{"formula": "CrVO4-type ferric orthophosphate", "xc": "r2SCAN+U", "net magnetic moment μ [μ_B/atom]": 0.00}